Simulation summary

Formula	Symmetry	Theory	Remark	Calculated VBM–CBM gap [eV]
Li3Pb2Lu3Te8	R-3m	r²SCAN+rVV10	-	1.6
LiMg2Be8AlN8	P312	HSE06 hybrid DFT	-	5.5
Pt4SnS6	R-3m	HSE06 hybrid DFT	-	0.0
Ca5Bi3Ti3Ta5O28	P1, #1	HSE06 hybrid DFT	-	3.3
TeSe2	P-3	r²SCAN+rVV10	-	0.5
LiCuO2	C2/m, #12	HSE06 hybrid DFT	-	2.3
ZnBeIn4S8	F-43m	HSE06 hybrid DFT	-	2.5
Bi2AsS2	C2/m	HSE06 hybrid DFT	-	0.7
Pb4La4Ti7O24	P-3, #147	r²SCANh	-	3.4
La3YW4B16	Pm, #6	HSE06 hybrid DFT	-	0.4
HoRh3B2	P6/mmm, #191	r2SCAN meta-GGA	4f levels left out	0.0
TlAl2As3	Cc, #9	r²SCAN+rVV10	-	1.1